Computed values

ordered In1.5Al0.5F3 (Immm), (112) face / r²SCAN (remark: perhaps lowered by a distortion) / surface energy 0.07 J m-2
RbKBiNbO6 (Pc) / r²SCAN / elastic shear modulus 73 GPa / Young's modulus of elasticity 178 GPa
Bi2O3 (P63mc) / r²SCAN / net spin moment 0.00 Bohr magnetons per atom
MgPt2Sn3 (I-42d) / GGA-PBEsol / net spin moment 0.00 Bohr magnetons per atom
L21 AsCo2Mn / r²SCAN / volumetric mass density 8.72 g/cm³ / ΔE vs. competing phases 60 meV per atom / cohesion energy 4.08 eV/atom / electronic density of states at the Fermi level N(EF) 0.28 per eV per atom
Co3FeN4 (P-43m) / r²SCAN / volume per atom 9.5 Å3/atom
Br5IrSn (P21) / G0W0 from r2SCAN (with r2SCAN's spin-orbit coupling added) / computed min. direct gap (G0W0, incl. SOC) 3.36 eV / computed minimum direct gap minus fundamental gap from G0W0 with spin-orbit coupling 0.07 eV
B4Ni (R-3m), (11-23) face, non-spin-polarized / r²SCAN / surface energy 2.18 J m-2
CsAlF4 (P4/mbm) / r2SCAN+rVV10 / computed minimum direct band gap 8.36 eV
PtZn3 (Cm) / r²SCAN / volume per atom 14.4 Å3/atom
Ca2O5SiSr (I4/mcm) / GGA-PBEsol / net spin moment 0.00 Bohr magnetons per atom
AlAs6Ga3In2 (Pc) / HSE / computed bandgap energy 1.26 eV
chalcopyrite CuAlS2 (I-42d) / HSE06+D3 / computed bandgap energy 3.13 eV [measured: band gap = 3.5 eV (chalcopyrite, 298 K)]
B2CoFe2 (P4/mbm) / r²SCAN / volume per atom 8.6 Å3/atom
IrPt3Si2 (Pmn21), (100) face / r²SCAN / surface energy 2.00 J m-2
Ag2NbRbS4 (I-42m) / HSE / computed bandgap energy 1.54 eV
TiV2AlB4 (P63/mmc) / GGA-PBEsol / volumetric mass density 4.67 g/cm³ / ΔE vs. competing phases 68 meV per atom / electronic density of states at the Fermi level N(EF) 0.40 per eV per atom
Al3O3(PO4) (R3m) / HSE / B (HSE06) 187 GPa / HSE06 shear modulus G 95 GPa / E (HSE06) 243 GPa
Hf3Ti3C5O (Cm) / r²SCAN / volumetric mass density 9.25 g/cm³ / ΔE vs. competing phases 38 meV per atom / cohesion energy 7.52 eV/atom / electronic density of states at the Fermi level N(EF) 0.23 per eV per atom
CSeTa2 (R-3m) / r²SCAN / volumetric mass density 11.67 g/cm³ / ΔE vs. competing phases 61 meV per atom / cohesion energy 7.28 eV/atom / electronic density of states at the Fermi level N(EF) 0.23 per eV per atom
ordered Mg0.5Hg0.5O (R-3m) / HSEsol / computed minimum direct band gap 3.64 eV / computed fundamental gap including spin–orbit effects 3.02 eV / volumetric mass density 8.20 g/cm³ / ΔE vs. competing phases 10 meV per atom
CaB3N (P21/c), (111) surface / r²SCAN / surface energy 1.52 J m-2
PbSm2ZrO7 (P-4m2), (201) surface / r²SCAN (remark: may be polar) / surface energy 1.23 J m-2
YAgTe2 (P-421m) / r2SCAN+rVV10 / bulk modulus 47 GPa